[r²SCAN] C14 HfAl2, Sc substitutional on Hf (Sc_Hf), substituted fraction x = 1/12: electronic density of states near the Fermi level (within about 0.4 eV) = 0.351 states/eV per atom
[r²SCAN] intermetallic TiW7 (P2/m), neutral Ti antisite on the W site (Ti_W) (site 2 of 4), 32 atoms per supercell: electronic density of states near the Fermi level (within about 0.4 eV) = 0.509 states/eV per atom
[GGA-PBE] platinum nickel silicide (PtNi3Si4) (Pmc21): electronic density of states near the Fermi level (within about 0.4 eV) = 0.277 states/eV per atom
[GGA-PBE] Ti3W3Al2C4 (P-3m1): electronic density of states near the Fermi level (within about 0.4 eV) = 0.418 states/eV per atom
[r2SCAN+rVV10] La7RuPdTe2 (Cm) (remark: doubtful: the average over energy may be far from the value at the Fermi level itself, and can even change the other way): electronic density of states near the Fermi level (within about 0.4 eV) = 0.920 states/eV per atom
[GGA-PBE] ordered W0.5Mo0.5B2 (R3m), neutral missing B atom (V_B) (site 3 of 4), 24 atoms per supercell: electronic density of states near the Fermi level (within about 0.4 eV) = 0.280 states/eV per atom
[GGA-PBE] scandium telluride (ScTe) (P63/mmc), Cl substitutional on Te (Cl_Te) (site 1 of 2), 6.25% Cl doping: electronic density of states near the Fermi level (within about 0.4 eV) = 0.692 states/eV per atom
[GGA-PBEsol] hafnium tantalum niobium nitride (HfTa2NbN4) (P-6m2), Ti substitutional on Hf (Ti_Hf), substituted fraction x = 1/4: electronic density of states near the Fermi level (within about 0.4 eV) = 0.255 states/eV per atom
[GGA-PBE] Hf2Zr2CN3 (R3m): electronic density of states near the Fermi level (within about 0.4 eV) = 0.285 states/eV per atom
[GGA-PBEsol] Zr4Ge3Sn (P3m1), Sb substituting for Ge (next to 3 Sn and 3 Zr), under +2.4% of biaxial strain in the (0001) plane (on the ordered crystal's own axes), 8.33% Sb: electronic density of states near the Fermi level (within about 0.4 eV) = 0.747 states/eV per atom
[GGA-PBEsol] tantalum carbide (TaC) (P63mc): electronic density of states near the Fermi level (within about 0.4 eV) = 0.349 states/eV per atom
[r²SCAN] C15 TaV2 (Fd-3m): electronic density of states near the Fermi level (within about 0.4 eV) = 1.384 states/eV per atom
[vdW-DF-C09] SnSi4C3Ge2 (P3m1), neutral Sn antisite on the C site (Sn_C) (site 2 of 3), 30 atoms per supercell: electronic density of states near the Fermi level (within about 0.4 eV) = 0.135 states/eV per atom
[GGA-PBE] scandium niobium boride (ScNbB2) (Pmn21), neutral missing B atom (V_B) (site 2 of 2), 32 atoms per supercell: electronic density of states near the Fermi level (within about 0.4 eV) = 0.587 states/eV per atom
[GGA-PBEsol] monoclinic Nb6C5 (C2/m), O substitutional on C (O_C) (site 3 of 3), 20% O doping: electronic density of states near the Fermi level (within about 0.4 eV) = 0.450 states/eV per atom
[r²SCAN] Ti3AlC2 MAX phase, B substitutional on C (B_C), 8.33% B doping: electronic density of states near the Fermi level (within about 0.4 eV) = 0.313 states/eV per atom
[LDA] Pd: electronic density of states near the Fermi level (within about 0.4 eV) = 1.618 states/eV per atom
[PBE+D3(BJ)] hafnium niobium sulfide (HfNbS4) (P-3m1): electronic density of states near the Fermi level (within about 0.4 eV) = 0.340 states/eV per atom
[GGA-PBEsol] SiC (P63/mmc) (remark: doubtful): electronic density of states near the Fermi level (within about 0.4 eV) = 0.091 states/eV per atom
[LDA] Zr3Cu2Zn (Fd-3m), neutral O interstitial, 24-atom cell: electronic density of states near the Fermi level (within about 0.4 eV) = 0.943 states/eV per atom
[LDA] titanium palladium germanide (TiPdGe) (P-62m): electronic density of states near the Fermi level (within about 0.4 eV) = 0.667 states/eV per atom
[AM05] palladium selenide (PdSe) (P63/mmc): electronic density of states near the Fermi level (within about 0.4 eV) = 0.532 states/eV per atom
[GGA-PBE] Al2NAs (P3m1): electronic density of states near the Fermi level (within about 0.4 eV) = 0.108 states/eV per atom
[WC] orthorhombic PdSi: electronic density of states near the Fermi level (within about 0.4 eV) = 0.269 states/eV per atom